Calculated properties

* the first transition state in the aqueous cleavage of the Si-O bond of Si(OH)3-OAl(OH)3⁻ (a cluster model of a silicate of Al) by H3PO4, 3 further explicit waters, etchant at 1 mol/L, associative path; at this point: Si-O forms: ωB97M-V/SMD//B3LYP-D4 Si-O WBO (bond to leaving group) 0.79, intrinsic atomic orbital partial charge on the central silicon atom 1.89 e, leaving O atom charge (IAO) -1.07 e, Wiberg index for the partially formed Si-O bond 0.23